{"compound": "Lu2Pb2O7", "space_group": "Fd-3m, #227", "method": "HSE06", "theoretical min. direct gap [eV]": 2.183, "median optical transition energy [eV]": 8.434}